Simulation summary

ScInN2 [C2/m], C substituting for N (next to 2 In and 4 Sc), 1 in 16 by DFT-HSE06 (remark: doubtful: the moment doesn't fit the electron count, so bands are partly filled on this k-mesh) → computed largest Eg near the Fermi energy 1.739 eV, computed gap between the highest occupied and lowest unoccupied levels 0.000 eV, total spin moment per cell 0.500 μB, maximum site-projected spin moment 0.245 μB
TaNbC2 [R-3m], neutral Nb vacancy, 28-atom cell, from the pure elements by PET-MAD-S 1.6 (machine-learned potential) → formation enthalpy 3.9 eV
WSe2, substitutional niobium on the tungsten site (Nb_W) in a sheet, 11.1% Nb-doped by DFT-HSE06 → computed largest Eg near the Fermi energy 2.015 eV, computed gap between the highest occupied and lowest unoccupied levels 0.000 eV
monoclinic Sn3GeSi2N8 [Pm, #6], neutral missing nitrogen atom (v_N) (site 1 of 8), periodic cell with 28 atoms by DFT-PBEsol (remark: doubtful) → total spin moment per cell 0.332 μB, maximum site-projected spin moment 0.048 μB